Ag-decorated Σ5 (310)[001] symmetric tilt grain boundary in bcc Mo, occupying Mo lattice sites, 3.19 solutes per nm²
functional: PBEsol + Landauer transport
remark: the same calculation in r2SCAN missed its lab check on pure metals' clean boundaries; may not be converged
solute-induced increase in specific grain boundary resistance: 0.406 fΩ m²
area-normalized resistance: 1.04 fΩ m²
mean electron reflection probability: 56.9 %
G/A (Landauer): 0.5453 ×10¹⁵ S/m²